Simulation summary

[r2SCAN] TiNbB3 (Cmcm): enthalpy of formation = -0.99 eV atom⁻¹
[r²SCAN+rVV10] cubic Ca2Sn (Fm-3m): enthalpy of formation = -0.76 eV atom⁻¹
[r2SCAN] hexagonal Ga₃Y₅ (P6₃/mcm, no. 193): enthalpy of formation = -0.58 eV atom⁻¹
[r2SCAN] monoclinic Ta₂Zr₄C₅ (C2/m, no. 12): enthalpy of formation = -0.92 eV atom⁻¹
[r2SCAN] tetragonal Mo₈PbCa₇O₃₂ (I4̄, no. 82): enthalpy of formation = -2.65 eV atom⁻¹
[r2SCAN] monoclinic Ga₇MnAg₈O₁₆ (C2/m, no. 12): enthalpy of formation = -1.42 eV atom⁻¹
[r²SCAN+rVV10] triclinic ReTe₂ (P1̄, no. 2): enthalpy of formation = -0.10 eV atom⁻¹
[HSE06] delafossite AgScO2 (R-3m): enthalpy of formation = -2.39 eV atom⁻¹
[r2SCAN] cubic Al₂Ru₃La₅ (I2₁3, no. 199), no spin: enthalpy of formation = -0.47 eV atom⁻¹
[r2SCAN] tetragonal Dy₂Ba₃O₆ (I4/mmm, no. 139): enthalpy of formation = -3.26 eV atom⁻¹
[r2SCAN] tetragonal Eu₄CaO₅ (I4/m, no. 87): enthalpy of formation = -3.04 eV atom⁻¹
[r2SCAN] tetragonal Ag₃BaSi (P4/nmm, no. 129): enthalpy of formation = -0.23 eV atom⁻¹
[r²SCAN+rVV10] orthorhombic FeReZr (Amm2, no. 38): enthalpy of formation = -0.28 eV atom⁻¹
[r2SCAN] tetragonal Mo₄UNa₄O₁₆ (I4₁/a, no. 88): enthalpy of formation = -2.40 eV atom⁻¹
[r2SCAN] Ta4W5 (I4/mmm): enthalpy of formation = -0.07 eV atom⁻¹
[r2SCAN] monoclinic Bi₂Au (C2/c, no. 15): enthalpy of formation = 0.04 eV atom⁻¹
[PBEsol] tetragonal Ru₂MgSc₃ (P4/mmm, no. 123): enthalpy of formation = -0.44 eV atom⁻¹
[r2SCAN] monoclinic AsSeS (C2/m, no. 12): enthalpy of formation = -0.01 eV atom⁻¹
[r²SCAN+rVV10] K3AuGe4 (Pmmn): enthalpy of formation = -0.30 eV atom⁻¹
[r2SCAN] orthorhombic FeCdO₃ (Pnma, no. 62): enthalpy of formation = -1.34 eV atom⁻¹
[r²SCANh] rhombohedral Sn₁₆Mg₁₅CaO₄₈ (R3, no. 146): enthalpy of formation = -2.31 eV atom⁻¹
[r2SCAN] Zr6ON5 (Cmc21): enthalpy of formation = -2.06 eV atom⁻¹
[r²SCANh] tetragonal SnGa₁₆Zn₇Ge₈N₃₂ (I4̄2m, no. 121): enthalpy of formation = -0.44 eV atom⁻¹
[B3LYP] monoclinic KCd₁₁C₁₂N₂₄ (C2/m, no. 12): enthalpy of formation = 0.09 eV atom⁻¹
[r2SCAN] orthorhombic InCa₂PN₄ (Pmn2₁, no. 31): enthalpy of formation = -0.86 eV atom⁻¹
[HSE06] rhombohedral GaGeSe (R3̄m, no. 166): enthalpy of formation = -0.46 eV atom⁻¹
[r²SCAN+rVV10] tetragonal In₄La₃Ge (I4/mcm, no. 140): enthalpy of formation = -0.74 eV atom⁻¹
[r²SCANh] triclinic AlBi₁₅O₂₄ (P1, no. 1): enthalpy of formation = -1.34 eV atom⁻¹
[r2SCAN] ZrPt (Pm-3m): enthalpy of formation = -0.97 eV atom⁻¹; vs lab value: ZrPt (Cmcm): formation enthalpy -190 kJ/mol
[r2SCAN] Ca2Cu4GaSi3 (P4mm): enthalpy of formation = -0.40 eV atom⁻¹
[r²SCAN+rVV10] cubic Ca₄As₂S (Fd3̄m, no. 227): enthalpy of formation = -1.54 eV atom⁻¹
[HSE06] tri-α-PbO2-type Ta₂ZnO₆: enthalpy of formation = -2.65 eV atom⁻¹